DFT results

We ran optB88-vdW//rev-vdW-DF2 on scission of surface-bound CCCO into surface-bound C2 and CO on Rh(100) (remark: the same calculation in rev-vdW-DF2 missed its lab check) and found that its transition-state energy relative to the adsorbed reactant is 0.60 eV.
We ran rev-vdW-DF2 on the reaction Ni(dmap)2* → Ni(CH3N(CH3)CHCH(CH3)O)(dmap)* + H* on Ni/Si-terminated NiSi(111) precovered with 7.8 Ni per nm² (1.54 nm² cell, dmap: 1-dimethylamino-2-propoxide) (remark: this method missed its lab check on clean surfaces' barriers) and found that its transition-state energy relative to the adsorbed reactant is 1.58 eV and its energy of the activated complex relative to the reactant in the gas phase is -1.67 eV.
We ran RPBE//rev-vdW-DF2 on the elementary step Ru(acac)3* → Ru(acac)2* + acac* on Ru(10-15) with 4.1 CH3 nm⁻² preadsorbed (1.69 nm² cell, acac: acetylacetonate) (remark: the reactant is unbound in this method, so this means little) and found that its transition-state energy relative to the adsorbed reactant is 0.79 eV.
When the reaction Cu(P(CH3)3)(acac)* → Cu(CH3C(O)CHC(CH2)O)(P(CH3)3)* + H* on Al-terminated θ-CuAl2(001) precovered with 5.5 C2H5 per nm² (1.83 nm² cell, acac: acetylacetonate) is calculated with RPBE//rev-vdW-DF2 (remark: the surface itself rearranges; an adsorbed state may be short-lived; it may split as it lands; the layer rearranges into a higher form than its reference, and a lower one may exist; the reactant is unbound in this method, so this means little), the transition-state energy relative to the adsorbed reactant is 4.25 eV.
When the reaction Al(N(CH3)2)2* → Al(N(CH3)2)* + N(CH3)2* on Al-terminated NiAl(100) is calculated with RPBE//rev-vdW-DF2, the transition-state energy relative to the adsorbed reactant is 0.95 eV.
When MoO2F2* → MoOF2* + O* on Mo(110) precovered with 7.1 CH3/nm² (1.12 nm² cell) is calculated with r2SCAN+rVV10//rev-vdW-DF2 (remark: the same calculation in rev-vdW-DF2 missed its lab check on clean surfaces' barriers), the transition-state energy relative to the adsorbed reactant is 0.92 eV and the energy of the activated complex relative to the reactant in the gas phase is -2.66 eV.
We ran RPBE//rev-vdW-DF2 on the reaction Cu(CH3CH(CH3)NC(CH2)NCH(CH3)CH3)* → Cu* + CH3CH(CH3)NC(CH2)NCH(CH3)CH3* on Al/Cu-terminated η2-CuAl(001) (axes b < c < a) and found that its transition-state energy relative to the adsorbed reactant is 1.05 eV.
We ran optB88-vdW//rev-vdW-DF2 on the Co(CH2CHCH2)(CO)3* fragmentation step giving Co(CH2CHCH2)(CO)2* + CO* on a CoSi2(110) slab with an Co/Si mixed termination (remark: the same calculation in rev-vdW-DF2 missed its lab check; an adsorbed state has a lower form, perhaps behind a barrier; DFT didn't follow the whole path) and found that its transition-state energy relative to the adsorbed reactant is 0.16 eV.
When Ta(CH3)(NH)Cl(ads) → Ta(NH)Cl(ads) + CH3(ads) on ε-TaN(10-11) (N termination) is calculated with r2SCAN+rVV10//rev-vdW-DF2 (remark: the same calculation in rev-vdW-DF2 missed its lab check), the transition-state energy relative to the adsorbed reactant is 0.93 eV.
When HfH(NH)Cl* dissociation to Hf(NH)Cl* + H* on the HfN(100) surface exposing both Hf and N is calculated with r2SCAN+rVV10//rev-vdW-DF2 (remark: the same calculation in rev-vdW-DF2 missed its lab check), the transition-state energy relative to the adsorbed reactant is 0.91 eV.
When the reaction HI* → H* + I* on Ru/Si-terminated CsCl-type RuSi(110) precovered with 5.1 I per nm² (0.97 nm² cell) is calculated with optB88-vdW//rev-vdW-DF2 (remark: the same calculation in rev-vdW-DF2 missed its lab check on clean surfaces' barriers), the transition-state energy relative to the adsorbed reactant is 0.26 eV.
When the reaction Ir(C2H4)2(acac)* → Ir(CH3C(O)CC(CH3)O)(C2H4)2* + H* on Ir(211) precovered with 7.7 CO per nm² (1.82 nm² cell, acac: acetylacetonate) is calculated with rev-vdW-DF2 (remark: this method missed its lab check on clean surfaces' barriers), the transition-state energy relative to the adsorbed reactant is 0.72 eV, the energy of the activated complex relative to the reactant in the gas phase is -0.21 eV and the transition-state destabilisation relative to the clean surface, both energies referenced to the gas (positive = less stable) is 2.16 eV.
When the splitting of surface-bound SiCl3I into surface-bound SiCl3 and one iodine adatom on the molybdenum/silicon-terminated (110) face of tetragonal MoSi2 is calculated with r2SCAN+rVV10//rev-vdW-DF2 (remark: the same calculation in rev-vdW-DF2 missed its lab check), the transition-state energy relative to the adsorbed reactant is 0.20 eV and the energy of the activated complex relative to the reactant in the gas phase is -1.92 eV.
When the reaction cyclo[CH2CH2CH2CH2CH]* → cyclo[CH2CH2CH2CHCH]* + H* on Mo/N-terminated β-Mo2N(001) is calculated with rev-vdW-DF2 (remark: this method missed its lab check), the transition-state energy relative to the adsorbed reactant is 0.38 eV.
We ran r2SCAN+rVV10//rev-vdW-DF2 on the surface reaction AlH2* → AlH* + H* on aluminum-terminated D023-ZrAl3(110) (remark: the same calculation in rev-vdW-DF2 missed its lab check) and found that its transition-state energy relative to the adsorbed reactant is 0.31 eV.
We ran optB88-vdW//rev-vdW-DF2 on the reaction SiH3CH3* → CH3* + SiH3* on Si-terminated TaSi2(10-12) precovered with 17.7 Ta per nm² (1.53 nm² cell) (remark: the same calculation in rev-vdW-DF2 missed its lab check on clean surfaces' barriers; it may split as it lands; the layer has a lower arrangement that the search missed; the barrier may be too high, as the path starts above the reactants' lowest state) and found that its transition-state energy relative to the adsorbed reactant is 0.74 eV.